Computed values

According to r2SCAN+rVV10, tetragonal RbAlTe2 in I4/mcm, tetragonal has a crystal density of 4.53 g/cc, a decomposition energy ΔEd (compound minus competing phases) of -86 meV per atom and a cohesive energy Ec of 3.36 eV per atom. At the r2SCAN meta-GGA level, orthorhombic Zr3AlSi5 in Cmcm, orthorhombic shows a G of 97 GPa and an elastic modulus (E) of 233 GPa. At the HSE06+D3 level, trigonal YSiTe3 in P-31m, trigonal shows a magnetic moment of 0.00 μ_B/atom. At the r2SCAN meta-GGA level, tetragonal TaRh4 in I4/m, tetragonal shows an enthalpy of formation of -0.40 eV per atom. According to r2SCAN meta-GGA, orthorhombic In2O2(CO3) in Pbam, orthorhombic has a crystal density of 5.35 g/cc, a decomposition energy ΔEd (compound minus competing phases) of 105 meV per atom and a cohesive energy Ec of 4.87 eV per atom. At the HSE06 hybrid DFT level, monoclinic ZnGe2O5 in P2_1/c, monoclinic shows a computed VBM–CBM gap of 3.13 eV. At the r2SCAN+rVV10 level, triclinic KGa2Mo2O8(AsO4) in P-1, triclinic (no spin) shows an enthalpy of formation of -2.01 eV per atom. At the r2SCAN meta-GGA level, hexagonal Ta3Ga2N2 in P-6m2, hexagonal shows a volume of 13.5 A^3/atom. According to r2SCAN meta-GGA, a rhombohedral CoBO3(01-18) slab in R-3c, rhombohedral (no spin) has a surface energy σ of 1.79 J/m². At the the study of a defect (r2SCAN, against HSE06's band edges, with one trapped carrier's self-interaction removed) level, the Na interstitial (Na_i) in orthorhombic YBiAl2O6 in Pmc2_1, orthorhombic shows an E_f(defect) at EF = (EV + EC)/2 for the most favorable chemical potentials of 4.69 eV and an E_f(Na_i) at EF = E_VBM + Eg/2 with μ_Na at its elemental value of 2.88 eV. At the HSE06 hybrid DFT level, monoclinic CaBi2O4 in C2/c, monoclinic shows a computed direct band gap of 3.92 eV, a crystal density of 6.78 g/cc and a decomposition energy ΔEd (compound minus competing phases) of -23 meV per atom. According to r2SCAN+rVV10, trigonal CdAs2O6 in P321, trigonal has a bulk modulus B of 189 GPa.